Computed values

CuBS2 (I-42d), temperature: 900, bands: hse06, doping: 20 | Boltzmann transport with scattering in proportion to the density of states (r²SCAN's bands fitted to HSE06's, with spin-orbit coupling) | Seebeck coefficient with 10²⁰ electrons per cm³ at 900 K, with scattering in proportion to the density of states: -97 μV/K | Seebeck coefficient with 10²⁰ holes per cm³ at 900 K, with scattering in proportion to the density of states: 253 μV/K